Calculated properties

According to DFT (r2SCAN), Li7Nb9O18 (space group P-62m) has a net magnetization of 0.00 Bohr magnetons per atom.